With HSE06+D3(BJ), we obtain for HfZr2S2Te4 [Cm] (remark: doubtful: it includes the strain energy of another functional's geometry) an E_form of -1.26 eV atom⁻¹.
With r²SCAN+D3(BJ), we obtain for an ultrathin sheet of monoclinic NbSe2Br2 [C2/m, No. 12] (1 layer thick) an E_form of -0.94 eV atom⁻¹.
With r²SCAN+rVV10, we obtain for hexagonal ScZr3In3 [P63/m, No. 176] an E_form of -0.34 eV atom⁻¹.
Calculations on monoclinic NbMo3S4Se4 [Cm, No. 8] with BEEF-vdW (remark: doubtful: it includes the strain energy of another functional's geometry) yield an E_form of -0.80 eV atom⁻¹.
Calculations on tetragonal BeCdSn2As4 [I-42m, No. 121] with PBEsol+D3 (remark: doubtful: it includes the strain energy of another functional's geometry) yield an E_form of -0.12 eV atom⁻¹.
With LDA, we obtain for Ca2Cu2Si [C2/c] (remark: doubtful: it includes the strain energy of another functional's geometry) an E_form of -0.31 eV atom⁻¹.
With r²SCAN+D3(BJ), we obtain for Ge4TeS3Se4 [P1] (remark: doubtful: it includes the strain energy of another functional's geometry) an E_form of -0.31 eV atom⁻¹.
Calculations on CoPt3Cu8Al2 [Pm] with GGA-PBEsol yield an E_form of -0.08 eV atom⁻¹.
With GGA-PBEsol, we obtain for monoclinic Ba3Cu6SiGe2 [C2/m, No. 12] an E_form of -0.27 eV atom⁻¹.
Calculations on rhombohedral MgSc2Hf [R-3m, No. 166] with r²SCAN yield an E_form of 0.01 eV atom⁻¹.
With GGA-PBEsol, we obtain for Cd6S5O [R3] an E_form of -0.68 eV atom⁻¹.
Calculations on Ca3RhGa3Ge2 [P-62m] with BEEF-vdW (remark: doubtful: it includes the strain energy of another functional's geometry) yield an E_form of -0.57 eV atom⁻¹.
Calculations on monoclinic BaSr3Ca4Sn4 [Pm, No. 6] with r²SCAN yield an E_form of -0.81 eV atom⁻¹.
With HSE, we obtain for rhombohedral KMg4Bi3 [R-3m, No. 166] (remark: doubtful: it includes the strain energy of another functional's geometry) an E_form of -0.43 eV atom⁻¹.
Calculations on tetragonal Rb2ZrCl4Br2 [I4/m, No. 87] with GAM (remark: doubtful: it includes the strain energy of another functional's geometry) yield an E_form of -1.79 eV atom⁻¹.
Calculations on tetragonal Ir4Rh4Zn4Al3In [P-42m, No. 111] with GGA-PBEsol yield an E_form of -0.56 eV atom⁻¹.
With LDA, we obtain for Mo2As3 [C2/m] (remark: doubtful: it includes the strain energy of another functional's geometry) an E_form of -0.29 eV atom⁻¹.
Calculations on tetragonal CaMg4Ag2 [P42/mnm, No. 136] with r²SCAN yield an E_form of -0.19 eV atom⁻¹.
With GGA-PBEsol, we obtain for orthorhombic Cs3AgF4 [Immm, No. 71] an E_form of -2.21 eV atom⁻¹.
Calculations on an ultrathin sheet of trigonal Sb2Te3 [P-3m1, No. 164] (1 layer thick) with LDA (remark: doubtful: it includes the strain energy of another functional's geometry) yield an E_form of -0.04 eV atom⁻¹.
Calculations on triclinic LaNiCu2 [P-1, No. 2] with AM05 (remark: doubtful: it includes the strain energy of another functional's geometry) yield an E_form of -0.15 eV atom⁻¹.
Calculations on Ba2Zn7Al [P-4m2] with GGA-PBEsol yield an E_form of -0.17 eV atom⁻¹.
With rVV10, we obtain for LiSnS2 [R-3m] (remark: doubtful: it includes the strain energy of another functional's geometry) an E_form of -0.86 eV atom⁻¹.
Calculations on monoclinic ordered Cd0.6Zn0.4S [Cm, No. 8] with r²SCAN yield an E_form of -0.86 eV atom⁻¹.